(0001)-oriented beta-Si3N4 with 6.0 OH plus 6.0 NH per nm² of surface, one impact of a neutral 50 eV Ar atom, incident along the normal, on a line that passes 1.51 Å from H 1.1 Å above the top and 0.44 Å from H 0.5 Å above the top, slab at 0 K by r²SCAN molecular dynamics (remark: not checked against measurements; one trajectory, not a mean) => kinetic energy of the scattered Ar 6.02 eV, scattered Ar energy normalized to its incident energy 12.0 %, angle of reflection θ_r of Ar relative to the normal 10 degrees, change in flight direction of the Ar projectile on reflection 170 degrees
bare (110) face of W, one impact of a neutral 50 eV Ar atom, incidence angle 30° from the surface normal, impact parameters 1.73 and 0.96 Å to two top-layer W atoms, slab at 0 K by r²SCAN molecular dynamics (remark: one trajectory, not a mean) => kinetic energy of the scattered Ar 20.28 eV, scattered Ar energy normalized to its incident energy 40.6 %, angle of reflection θ_r of Ar relative to the normal 33 degrees, change in flight direction of the Ar projectile on reflection 117 degrees